MS-PBEl gives La4GeAsSe2 [Imma] (Imma order with 62% unlike pairs) a DOS near E_F (about ±0.4 eV) of 0.310 states/eV per atom. HSEsol predicts that Ca2CoAlO6 [C2/m] has a magnetic moment of 0.20 μB per atom. PBE0 predicts that C6H4BrNO3 [P21/c] (at 3 GPa) has a calculated band gap of 2.80 eV. LAK predicts that Mg2Pb3S3Se2 [Imm2] (+2% biaxial strain in the (001) plane) has a hole conductivity effective mass (directional harmonic mean) of 0.309 mₑ.